DFT results

aqueous equilibrium [TeO(OH)5]⁻ + C6H8O7 ⇌ [Te(C6H5O7)(OH)4]⁻ + 2 H2O, ligand, in any protonation state: citrate by ωB97M-V/SMD//B3LYP-D4 with no outer waters (remark: not checked against measurements, and ωB97M-V/SMD's mean absolute error on binding constants is 8.1 log units) -> decimal logarithm of the equilibrium constant K at 25 °C 5.9, ΔG° of reaction at 25 °C -33.7 kJ mol⁻¹
reaction of [Ti(OH)4(H2O)2] with C6H13NO4 in water to give [Ti(C6H11NO4)(OH)2] and 4 H2O, ligand, in any protonation state: bicinate by PBE0-D3(BJ)/SMD//B3LYP-D4 with 12 explicit outer waters (remark: not checked against measurements, and ωB97M-V/SMD's mean absolute error on binding constants is 1.8 log units) -> decimal logarithm of the equilibrium constant K at 25 °C 14.6